DFT results

According to r2SCAN+rVV10, Ru(acac)3 adsorbed on Ru(0001), with a quarter layer of O in hcp hollows (2×2) (undissociated, 0.57 molecules/nm²) (remark: partly dissociated, with a bond stretched by over 18%) has a minimum O-Ru distance between adsorbate O and surface Ru of 2.06 Å, a minimum Ru-O distance between adsorbate Ru and surface O of 2.01 Å, a largest adsorption-induced change in Ru-O bond length of 1.559 Å, a largest adsorption-induced change in C-O bond length of 0.041 Å and a largest change in d(C–C) from the free to the adsorbed molecule of -0.028 Å.